DFT results

With r2SCAN+rVV10, we obtain for Hf(NEtMe)4 adsorbed on bare α-quartz SiO2(0001), closed by siloxane bridges (molecular adsorbate, areal density 0.70 nm⁻²) an adsorption-induced deformation energy of the surface of 0.00 eV, an adsorbate deformation energy of 0.05 eV, an interaction term of the adsorption energy, with adsorbate and surface in their deformed geometries of -0.75 eV and a nonlocal vdW term of the adsorption energy of -0.60 eV.